Computed values

We ran r2SCAN+rVV10 on GaMo₃N₅ in Cm, No. 8 and found that its mean atomic volume is 10.3 Å³/atom.
When Cs₂Au₂Sn in I4₁/amd, No. 141 is calculated with r2SCAN meta-GGA, the mean atomic volume is 38.2 Å³/atom.
When Sb₂PoTe₂ in R3̄m, No. 166 is calculated with r2SCAN+rVV10, the mean atomic volume is 33.5 Å³/atom.
We ran r2SCAN+rVV10 on BiSnTe in P3̄m1, No. 164 and found that its mean atomic volume is 34.2 Å³/atom.